Simulation summary

When an O atom (bonded to 1 In and 2 Ga; 2.35 Å from the defect) at an O vacancy (charge 0; the missing O was bonded to 1 In, 2 Ga and 1 Zn; nearest metals Ga at 1.5 Å, Zn at 1.7 Å, Ga at 2.4 Å, In at 2.5 Å and In at 3.5 Å) in InGaZnO4 (amorphous, quench rate = 270 K/ps) is calculated with LAK on r²SCAN geometries (remark: such values missed their lab check; a learned potential made the glass), the quadrupole coupling C_Q of ¹⁷O is 5.19 MHz.